Calculations on AuInTe2 (R3m, No. 160) with PBE yield a density of states within about 0.4 eV of the Fermi level of 0.209 states/eV per atom.
Calculations on Zr3Ta3Al2C4 (P-3m1) with r²SCAN yield a density of states within about 0.4 eV of the Fermi level of 0.293 states/eV per atom.
Calculations on Mn at the Co position (MnCo) (6-fold site) in pentlandite Co9S8 (1 of 18 replaced) with r²SCAN yield a density of states within about 0.4 eV of the Fermi level of 0.512 states/eV per atom.
Calculations on D024 HfPt3 (P63/mmc) with PBEsol yield a density of states within about 0.4 eV of the Fermi level of 0.204 states/eV per atom.
Calculations on Si at the Sb position (SiSb) (site 2 of 2) in In4PAsSb2 (Cm, No. 8) (25% Si-doped, at a (001) biaxial strain of +3% (ordered structure's axes)) with LDA yield a density of states within about 0.4 eV of the Fermi level of 0.173 states/eV per atom.
Calculations on fcc Ru with PBEsol (remark: doubtful: the k-mesh, or the interpolation on it, may be too coarse) yield a density of states within about 0.4 eV of the Fermi level of 1.008 states/eV per atom.
With PBE, we obtain for Hf2ZrTi5N4 (Amm2, No. 38) a density of states within about 0.4 eV of the Fermi level of 0.504 states/eV per atom.
With PBE, we obtain for a neutral Zn self-interstitial (Zn_i) in SrZn13 (Fm-3c, No. 226) (28-site supercell) a density of states within about 0.4 eV of the Fermi level of 0.206 states/eV per atom.